Formula, Symmetry, Case, Theory, Remark, Result
wurtzite gallium nitride, P63mc, "Bi at the Ga position (BiGa), charge +2, no free-carrier scattering, averaged over directions", PBEsol (partly with r²SCAN force constants) + T-matrix and Boltzmann transport, "the same calculation in r2SCAN missed its lab check on dopants that give free carriers; the defect's scattering is probably a little low; from a small supercell, whose images affect the defect strongly", critical defect concentration for a 10% drop in κL at 300 K 3.3e+18 cm^-3; critical defect concentration for a 50% drop in κL at 300 K 5.4e+19 cm^-3
pre-reactive complex for gas-phase ligand exchange between ReCl5 and BH3 to form ReHCl4 and BH2Cl, -, triplet, ωB97X-D3(BJ), -, relative entropy at 298 K and 1 bar (vs. separated reactants) -115.1 J/(mol K); Hirshfeld charge of the first reactant fragment 0.31 e; spin density summed over the first reactant's atoms 1.98
wurtzite ZnO with Co on 25% of the cation sites, -, "stress-free, one quasi-random Zn36Co12O48 cell, single domain", HSE06, the same calculation in r2SCAN+rVV10 missed its lab check; an electronic state is unsure, "33 component of the piezoelectric strain tensor d 9.6 pm/V; 31 component of the piezoelectric strain tensor d -4.6 pm/V; 15 component of the piezoelectric strain tensor d -9.8 pm/V; substrate-clamped piezoelectric response d33,f along c 5.06 pm/V"
Cu (copper), Fm-3m, "B atom adsorption on the (100) surface, unreconstructed, with the step along [011], on the vicinal (9 -1 1) surface with terraces 11.4 Å wide, one B per 7.6 Å of step, with B at the step, bonded to 2 Cu of the step's edge, 2 Cu of the terrace and 1 Cu beneath the surface", PBEsol, converged only to about 0.04 eV, work function change relative to the clean surface 0.23 eV